DFT results

HSE06 predicts that Na2CuFeO4 [P2/m] has a cell volume per atom of 10.9 Å³ per atom.

r²SCAN predicts that Hf2(CN2)N2 [P-3m1] has a r2SCAN-calculated ε_inf of 5.95.

r²SCAN+rVV10, for the best-conducting or the mean polarisation gives InSb2Te4 [R-3m] (remark: above a zero of ε1 at 0.41 eV that is too damped to count) an energy of the first plasmon for the polarisation of highest conductivity or averaged over polarisations of 15.70 eV.

rev-vdW-DF2 predicts that BiScTe3 [R3m] has an E_form of -0.71 eV/atom.